CuRhZr$_{4}$ in Cmmm, No. 65 | mBEEF | density of states within about 0.4 eV of the Fermi level: 0.642 states/eV per atom